DFT results

r2SCAN predicts that the (310) surface of cubic Fe7Co (No. 229) has a γ_surf of 2.6 J m⁻².
r2SCAN+rVV10 gives the (01-1) surface of triclinic (XeF2)(N2O4) (No. 2) a γ_surf of 0.2 J m⁻².
r2SCAN predicts that the (01-13) surface of Pr3Nd2N4 (P-3m1) has a γ_surf of 0.8 J m⁻².
r2SCAN gives the (100) surface of tetragonal K2Zn6O7 (No. 136) a γ_surf of 0.8 J m⁻².
r2SCAN+rVV10 predicts that the (010) surface of monoclinic Bi4MgS7 (No. 8) has a γ_surf of 0.6 J m⁻².
r2SCAN gives the (100) surface of tetragonal MgZnPtO4 (No. 91) (remark: may be polar) a γ_surf of 1.9 J m⁻².
r2SCAN gives the (121) surface of orthorhombic RbMoSbO6 (No. 46) a γ_surf of 0.9 J m⁻².
r2SCAN predicts that the (211) surface of bcc Cr has a γ_surf of 2.9 J m⁻². In experiments on Cr (bcc, Im-3m), the mean surface energy is 2.2 J/m².
r2SCAN predicts that the (11-23) surface of trigonal Zr2O (No. 149) has a γ_surf of 1.8 J m⁻².
r2SCAN gives the (30-1) surface of monoclinic LaSc3Te6 (No. 11) a γ_surf of 0.4 J m⁻².
r2SCAN gives the (131) surface of monoclinic ZrTa5C6 (No. 12) a γ_surf of 1.7 J m⁻².
r2SCAN predicts that the (100) surface of orthorhombic MoPt (No. 51) has a γ_surf of 2.5 J m⁻².